First-principles data

Task: estimate the LAK + Boltzmann transport with a constant mean free path result for hexagonal KNi2In9 (P6/mmm, #191) (r2SCAN structure) (remark: not checked against measurements).
Answer: transverse orbital magnetoresistance Δρ/ρ (averaged over three axes, with field times mean free path at 100 T nm) 3.2 %, transverse orbital magnetoresistance Δρ/ρ (averaged over three axes, with field times mean free path at 1000 T nm) 72 %, longitudinal orbital magnetoresistance Δρ/ρ (averaged over three axes, with field times mean free path at 100 T nm) 1.4 % and longitudinal orbital magnetoresistance Δρ/ρ (averaged over three axes, with field times mean free path at 1000 T nm) 23 %

Task: estimate the scalar-relativistic CCSD(T) result for a neutral Ne atom interacting with a neutral Al atom in vacuum (lowest electronic state found, relative to the separate atoms) (remark: not checked against measurements; the basis may hold a barely bound electron too tightly).
Answer: interaction energy (0.125 Å apart) 6875.0 eV

Task: estimate the r²SCAN result for Li on Ga's site in wurtzite GaN (P63mc) (charge -2).
Answer: on-site force constant of Li (softest direction) 5.5 eV/Å², on-site force constant of Li (intermediate direction) 6.1 eV/Å² and on-site force constant of Li (stiffest direction) 6.1 eV/Å²

Task: estimate the a collision-limit estimate on PBE0-D3(BJ) result for the gas-phase reaction GaMe3(thf) → GaMe3 + THF (thf: tetrahydrofuran) (remark: not checked against measurements; at the collision or kT/h limit).
Answer: log10 of an upper bound on the high-pressure rate constant in s⁻¹ (300 °C) 13.1

Q: What does r2SCAN on r2SCAN+rVV10 geometries give for a free-standing cubic (P-43m) ZrO2(111) slab with 5 cation layers (at +1.5% biaxial strain, bare, held to its symmetry) (remark: not checked against measurements; keeps its phase only while its symmetry is held)?
A: The surface energy (mean of both faces, relative to the equally strained crystal) is 1.28 J/m2, the energy relative to the bulk monoclinic (P21/c) phase without strain is 491.4 meV per cation and the magnitude of the difference between its faces' vacuum levels is 0.08 eV.

Q: What does r2SCAN+rVV10 give for Lu-substituted polar orthorhombic ZrO2 with Lu on 6.25% of cation sites and 1.56% of the O sites vacant to compensate it ((001) film at +2% biaxial strain, one quasi-random Zr30Lu2O63 cell, single domain, axis 1 the long one and 3 along the polarization as counted from fluorite) (remark: not checked against measurements)?
A: The piezoelectric constant d33,f of a clamped film (along its normal) is -5.92 pm/V.

Task: estimate the r2SCAN+rVV10 result for Te-doped antipolar orthorhombic Pbca ZrO2 with 6.25% of the cation sites occupied by Te (stress-free, one quasi-random Zr30Te2O64 cell).
Answer: effective coordination number of Te 4.4, mean bond length of Te 2.066 Å, effective coordination number of Zr 6.9, mean bond length of Zr 2.152 Å, effective coordination number of O 3.4 and mean bond length of O 2.147 Å

Q: What does PBE0-D3(BJ) give for the gas-phase reaction [Ge(OH)2]2 → 2 Ge(OH)2 (remark: not checked against measurements)?
A: The dissociation enthalpy at 298 K is 91.8 kJ/mol and the reaction entropy at 298 K and 1 bar is 175 J/(mol K).

Q: What does HSE06 give for B on Si's site in 3C-SiC (F-43m) (in its lowest form at each charge) (remark: not checked against measurements)?
A: The change in formation energy at a hydrostatic volume change of -1.5% (charge -1, Fermi level at the valence band top) is -138 meV, the change in formation energy at a hydrostatic volume change of +1.5% (charge -1, Fermi level at the valence band top) is 132 meV, the change in formation energy at -2% biaxial strain in the (001) plane in the most favourable orientation (charge -1, Fermi level at the valence band top) is -334 meV, the change in formation energy at +2% biaxial strain in the (001) plane in the most favourable orientation (charge -1, Fermi level at the valence band top) is 79 meV, the change in formation energy at -1% strain under uniaxial stress along [110] in the most favourable orientation (charge -1, Fermi level at the valence band top) is -134 meV and the change in formation energy at +1% strain under uniaxial stress along [110] in the most favourable orientation (charge -1, Fermi level at the valence band top) is 21 meV.

Task: estimate the r²SCAN result for an In atom (with a share of the trapped electrons; neighbours O at 2.09, 2.19 and 2.22 Å; nearest metal Zn at 2.75 Å; 2.31 Å from the defect) at interstitial H (charge -1; as a hydroxyl; nearest metals In at 2.3 Å, Zn at 2.4 Å, Zn at 2.5 Å, Zn at 2.5 Å and Zn at 2.6 Å) in amorphous In-Zn oxide (In:Zn = 1:5) (remark: a learned potential made the glass; metals trap two of the electrons, and in HSE06 such forms are almost never as stable as charge +1).
Answer: gain of s electrons in the atom's sphere (relative to the same atom without the defect) 0.15

Q: What does RPBE//rev-vdW-DF2 give for CH3CH2CHC_ads → CH3CHCHC_ads + H_ads on aluminum-terminated RuAl(100)?
A: The activation barrier from the adsorbed reactant is 0.99 eV.

Q: What does rev-vdW-DF2 give for Al(C2H5)2(EtCp) adsorbed on Al/Co-terminated CoAl(110) (remark: this method missed its lab check)?
A: The adsorption energy (negative if bound) is -3.08 eV and the formation energy (against Al(s), CH4(g) and H2(g)) is 6.65 eV.